platinum at the Σ5 (210)[001] symmetric tilt grain boundary in fcc rhodium, solute coverage of one atom per 0.81 nm² by GGA-PBEsol (remark: the same calculation in r2SCAN missed its lab check) → ΔE_seg for the most stable segregation site, bulk Rh substitutional reference (negative = attractive) -0.28 eV